First-principles data

formula	space group	case	theory	remark	result
K2Li2SnTe4	Fmm2	-	MACE-MPA-0+D3(BJ) (machine-learned potential)	-	G_VRH 12.26 GPa; Young's modulus (Voigt–Reuss–Hill average) 30.76 GPa; polycrystalline Poisson's ratio ν (Hill average) 0.254; polycrystalline longitudinal sound velocity 2.937 km/s; shear sound speed (polycrystalline) 1.686 km/s; Debye temperature derived from elastic moduli 177.8 K
β-CuCNS	R3m	I substituting for S, 1 in 8	optB88-vdW	-	net spin magnetization integrated over the cell 1 Bohr magnetons; largest atomic spin magnetic moment 0.542 Bohr magnetons
Mg5Sc6Al	Cmmm	-	r2SCAN	-	lattice parameter a 5.022 Å; unit-cell edge length b 15.10 Å; lattice parameter c 7.111 Å
Ca₂Co₃O₅	Cmmm, No. 65	-	PBEsol	-	mean atomic volume 11.2 Å³ per atom
Ca₂LaYGa₄SiGe₃	Cm, No. 8	-	MACE-MPA-0 (machine-learned potential)	-	bulk modulus B 58 GPa
LaNiRuGe₂ (100) surface	I4̄m2, No. 119	10.2 Å thick film	r²SCAN+rVV10	-	computed electronic band gap 0.00 eV
WVMo₂Se₈	Cm, No. 8	-	rev-vdW-DF2	-	average distance d_avg from V to the 6 nearest atoms 2.488 Å; average distance d_avg from Mo to the 6 nearest atoms 2.537 Å
ScIrNiIn	F4̄3m, No. 216	Sc_Ir⁰ center, 32-atom supercell, elemental reference states	optB88-vdW	doubtful: it includes the strain energy of another functional's geometry	energy of formation 2.03 eV
Ti₂AlN	P6₃/mmc, No. 194	Sb_Ti center, 1 of 16 replaced	r2SCAN	-	near-Fermi-level density of states (DOS, window half-width ≈ 0.4 eV) 0.428 states/eV per atom
Sc4Mn4PbSi3	I4mm	-	r2SCAN	-	bulk modulus B 82 GPa
K4HgP2	R-3m	(11-20) surface, 11.2 Å film	PBE0@PBE	-	computed electronic band gap 1.85 eV
Bi2S2Se	Immm	(010) surface, 13.8 Å film	HSE06	-	surface energy σ 0.19 J/m2